1. Fe-Co-Ni compound Fe3Co2Ni (P3m1), (11-20) surface plane, 6.1 Å film: hybrid DFT (HSE06) (remark: not the ground state) theoretical bandgap 0.00 eV
2. USeO5 (P21/m), sheet, 2 layers: HSE06+D3(BJ) theoretical bandgap 4.19 eV